Computed values

crystal	system	theory	remark	ZPE correction [eV]
gaseous Hf(MeCp)(NMe2)	name: (dimethylamido)(methylcyclopentadienyl)hafnium	ωB97X-D3(BJ)	a ground state's spin is unsure	5.268
gaseous SbH2Et⁺	doublet, cation of: ethyldihydridoantimony	ωB97X-D3(BJ)	-	2.156